{"compound": "LiInSe2", "space_group": "Pna21", "method": "r²SCANh", "electronic permittivity": 5.08, "lowest optical vibration at Γ [cm⁻¹]": 45, "highest vibration at Γ, with the longitudinal shift [cm⁻¹]": 357}
{"compound": "lithium gadolinium double molybdate (LiGdMo2O8)", "space_group": "P2/c", "method": "HSE06, on the structure from r²SCAN+U", "electronic permittivity": 4.11}
{"compound": "normal spinel magnesium indate", "method": "r²SCAN", "electronic permittivity": 3.67, "lowest optical vibration [cm⁻¹]": 86, "highest vibration at Γ, with the longitudinal shift [cm⁻¹]": 617, "polar coupling factor 1/ε∞ − 1/ε0": 0.160}
{"compound": "Si3As4", "space_group": "P-43m", "method": "r²SCANh", "electronic permittivity": 12.28, "lowest optical vibration at Γ [cm⁻¹]": 106, "highest vibration at Γ, with the longitudinal shift [cm⁻¹]": 444}
{"compound": "Ba2ZnO2I2", "space_group": "C2/m", "method": "HSEsol", "electronic permittivity": 3.97, "lowest optical vibration at Γ [cm⁻¹]": 52, "highest vibration at Γ, with the longitudinal shift [cm⁻¹]": 709}
{"compound": "Zr2TiO6", "space_group": "P4_2/mnm", "method": "r²SCAN", "electronic permittivity": 5.34, "lowest optical vibration at Γ [cm⁻¹]": 69, "highest vibration at Γ, with the longitudinal shift [cm⁻¹]": 790, "mean frequency of the polar vibrations [cm⁻¹]": 119}
{"compound": "Ti2ON2", "space_group": "P1", "method": "r²SCAN", "electronic permittivity": 9.98, "lowest optical vibration at Γ [cm⁻¹]": 154, "highest vibration at Γ, with the longitudinal shift [cm⁻¹]": 816, "mean frequency of the polar vibrations [cm⁻¹]": 256}
{"compound": "Li4Ni3Sn(PO4)4", "space_group": "Pm", "method": "HSE06, on the structure from r²SCAN+U", "electronic permittivity": 3.10}
{"compound": "Na3GeTe3", "space_group": "P2_1/c", "method": "r²SCANh", "electronic permittivity": 5.42, "lowest optical vibration at Γ [cm⁻¹]": 16, "highest vibration at Γ, with the longitudinal shift [cm⁻¹]": 276}
{"compound": "Y7ScO12", "space_group": "C2/c", "method": "r²SCAN", "electronic permittivity": 3.82, "lowest optical vibration at Γ [cm⁻¹]": 111, "highest vibration at Γ, with the longitudinal shift [cm⁻¹]": 630, "mean frequency of the polar vibrations [cm⁻¹]": 308}
{"compound": "MgZr2O5", "space_group": "Cmcm", "method": "r²SCAN", "electronic permittivity": 3.72, "lowest optical vibration [cm⁻¹]": 83, "highest vibration at Γ, with the longitudinal shift [cm⁻¹]": 807, "largest principal refractive index": 1.97, "largest principal Born charge of Zr [e]": 5.48}
{"compound": "chromium(III) tantalate (CrTaO4)", "space_group": "I4_1md", "method": "HSE06, on the structure from r²SCAN+rVV10", "electronic permittivity": 4.95}
{"compound": "ZnGaPS", "space_group": "R3m", "method": "HSEsol", "electronic permittivity": 6.98, "lowest optical vibration at Γ [cm⁻¹]": 78, "highest vibration at Γ, with the longitudinal shift [cm⁻¹]": 415}
{"compound": "strontium samarium oxide (SrSm2O4)", "space_group": "Fd-3m", "method": "r²SCAN", "electronic permittivity": 3.60, "lowest optical vibration at Γ [cm⁻¹]": 70, "highest vibration at Γ, with the longitudinal shift [cm⁻¹]": 537}
{"compound": "Li2ZnSiO4", "space_group": "Pmn21", "method": "r²SCAN", "electronic permittivity": 2.86, "lowest optical vibration at Γ [cm⁻¹]": 112, "highest vibration at Γ, with the longitudinal shift [cm⁻¹]": 993, "mean frequency of the polar vibrations [cm⁻¹]": 353}
{"compound": "Cu2MnSiS4", "space_group": "Pmn21", "method": "PBEsol+U, on the structure from r²SCAN", "electronic permittivity": 7.40}